Simulation summary

[DFT (r2SCAN)] Ag2TcBr6 in R-3, atomically thin sheet, number of layers: 1: vacuum work function = 5.97 eV